Simulation summary

At the PW6B95-D3(BJ)//ωB97X-D3(BJ) level, the product complex of the gas-phase protolysis Rh(hfac)(CO)2 + HI → RhI(CO)2 + Hhfac (singlet; Hhfac: hexafluoroacetylacetone (enol), hfac: hexafluoroacetylacetonate) (remark: not checked against measurements) shows an enthalpy minus the summed enthalpies of the isolated reactants, all at 298 K of -31.5 kJ mol⁻¹.
At the HISS level, Pd on C's site in C (space group Fd-3m) (net spin 3 μB at charge -1 and 2 μB at charge -2) (remark: such values missed their lab check) shows a vertical optical emission energy, conduction band to defect, charge -1 before capture of 0.22 eV, a vertical photoionization energy for electron emission from charge state -2 of 0.60 eV, an Eem for hole capture at q = -2 (vertical, if radiative) of 5.42 eV and a vertical absorption energy for exciting a valence band electron to the defect at charge -1 of 5.80 eV.
According to DD-r2SCAN, lithium on the gallium site next to hafnium on the gallium site in beta-Ga2O3 (lowest-energy configuration for each charge state) (remark: not checked against measurements) has a V_rel (q = 0) of 10.7 Å³.
At the ωB97M-V//r2SCAN+rVV10 level, the etch step (*N)SiF3 + HF(g) → *NH + SiF4(g) (HF breaking the last Si-N back bond; once the site has reacted with 2 HF; the site also has a dative bond) on beta-Si3N4 (0001) surface bearing 6.0 NH2 and 6.0 NH per nm² (1.50 nm² slab cell) (remark: r2SCAN+rVV10 missed its lab check on barriers; a higher saddle may lie on the way; other bonds change too; the by-product is still bonded; the reference surface relaxed to a lower form; the saddle covers only a later part of the step; the saddle covers only part of the step) shows a backward barrier from the adsorbed product state of 1.63 eV.